First-principles data

Within DFT-HSE06, V_Te[0] (6-fold site) in a sheet of Te₂Se (48-atom supercell) (remark: doubtful: the cells may differ in a second way, such as a distortion that only some of them made, so their differences needn't come from the stated change) is found to have a calculated widest DOS gap near the Fermi level E_F of 1.313 eV and a calculated electronic gap between occupied and empty levels of 1.313 eV. Within MACE-MPA-0 (machine-learned potential), hexagonal intermetallic Co₃Ag (No. 187) is found to have a G_H of 62.80 GPa, a VRH Young's modulus of 165.8 GPa, a C11 of 273.1 GPa, a C12 of 134.0 GPa, a C13 of 74.96 GPa and a C33 of 271.4 GPa. Vanadium replacing molybdenum (site 2 of 2) in monoclinic TiMo₂S₆ (titanium molybdenum sulfide) (No. 8) (substituted fraction x = 1/6) was studied in DFT-r2SCAN (remark: doubtful: it includes the strain energy of another functional's geometry), where its energy of substitution equals -0.2 eV. A neutral Bi vacancy (site 2 of 3) in Bi3SbSTe5 (Cm) (30-atom cell, from the pure elements) was studied in DFT (LDA), where its E_f equals 2.4 eV. A neutral Ti-on-V antisite (site 2 of 2) in TiV2MoN4 (P3m1) (32-atom cell) was studied in DFT-HSE06, where its density of states N(E) averaged over approximately E_F ± 0.4 eV equals 0.288 states/eV per atom. Within PET-MAD-S 1.6 (machine-learned potential), MoIr4Rh2Ga (P4/mmm) is found to have a K_0 of 272 GPa. Within DFT-PBEsol, monoclinic intermetallic CoRuCu₁₆ (No. 12) is found to have a volume of 11 Å3/atom. A neutral Ca-on-Ni antisite in CaNi2In2 (I4/mmm) (25-atom cell, from the pure elements) was studied in WC (remark: doubtful: it includes the strain energy of another functional's geometry), where its E_f equals 0.6 eV.